Computed values

WC predicts that the (010) face of Sr3Mg2Au3Sn (Amm2) (20.2 Å film) (remark: doubtful: it includes the strain energy of another functional's geometry) has a surface energy of 1.05 J/m².
r2SCAN+D3(BJ)-ATM predicts that a free-standing 2D crystal of ZrSSe (Pmn21) (2 layers) has a CBM depth below vacuum of 5.19 eV.
HSE06 hybrid DFT predicts that the In_Ta defect in Ta2O5 (Cmmm) (1 in 12) has a theoretical maximum bandgap in the neighbourhood of the Fermi energy of 3.697 eV and a theoretical E_LUMO − E_HOMO of 0.000 eV. In the lab, Ta2O5 (phase not stated) shows a band gap of 4.0 eV (n-type).
r2SCAN meta-GGA predicts that the Sn_Ge defect (site 2 of 5) in Ge5Si2C9 (P1) (1 in 15) has an a of 2.876 Å, a cell length b of 6.063 Å, a lattice parameter c of 11.11 Å, an average distance from the dopant site to its 3 nearest neighbors of 2.138 Å and a volume change per atom of 1.723 %.